Computed values

Calculations on a sheet of As2Se3 [C2/m] (1 layer) with HSE06@PBE yield a conduction band minimum below the vacuum level of 4.1 eV. With DFT-LDA, we obtain for gamma''-iron mononitride (1 1 0) (film 5.9 angstroms in thickness) (remark: doubtful) a conduction band minimum below the vacuum level of 5.4 eV. Calculations on the (11-20) surface of ZnLa2P2Te [P-6m2] (9.2 Å film) with RPBE yield a conduction band minimum below the vacuum level of 3.0 eV. With HSE06 hybrid DFT, we obtain for a sheet of Ge3 S2 Sb6 Se1 Te9 (remark: doubtful) a conduction band minimum below the vacuum level of 4.7 eV. With PBE+D3, we obtain for a sheet of antimony(III) sulfide [R3̄m] (2-layer slab) a conduction band minimum below the vacuum level of 5.4 eV. Calculations on the (11-20) surface of NaGeN [P63mc] (9.3 Å film) with HSE06 hybrid DFT yield a conduction band minimum below the vacuum level of 1.9 eV. Calculations on a sheet of In2 S1 Se1 [R3m] (4-layer slab) with r²SCAN+D3(BJ) (remark: doubtful) yield a conduction band minimum below the vacuum level of 4.5 eV. Calculations on neutral sulfur on the tungsten site in a sheet of S1 Se1 W1 (36-atom simulation cell) with DFT (PBEsol) (remark: doubtful) yield a conduction band minimum below the vacuum level of 4.3 eV. Calculations on Al3 As2 P1 (0 1 0) [Imm2] (film 12.0 angstroms in thickness) with DFT (PBE) yield a conduction band minimum below the vacuum level of 4.3 eV. With optB88-vdW, we obtain for a sheet of Sb2 Se2 Te1 [R3m] (2-layer slab) (remark: doubtful) a conduction band minimum below the vacuum level of 5.2 eV. Calculations on the (110) surface of cubic K2SiF6 [Fm-3m] (5.7 Å film) with DFT (PBE) yield a conduction band minimum below the vacuum level of 1.4 eV. With revPBE, we obtain for hexagonal cadmium(II) sulfide (112̄0) (film 4.2 angstroms in thickness) a conduction band minimum below the vacuum level of 3.5 eV. Experiment gives CdS (P63mc) an electron affinity of 4.5 eV (n-type). With DFT (PBE), we obtain for the (100) surface of YSc4N5 [C2/m] (9.4 Å film) a conduction band minimum below the vacuum level of 3.1 eV. With RPBE+D3, we obtain for As1 Be1 K4 P1 (112̄0) [R3m] (film 14.2 angstroms in thickness) a conduction band minimum below the vacuum level of 2.2 eV. With HSE06 hybrid DFT, we obtain for a sheet of Ga1 In1 S1 Te1 (remark: doubtful) a conduction band minimum below the vacuum level of 3.2 eV. Calculations on a sheet of BiSbTe3 [R3m] (2 layers) with PBE0@PBE (remark: doubtful) yield a conduction band minimum below the vacuum level of 3.9 eV.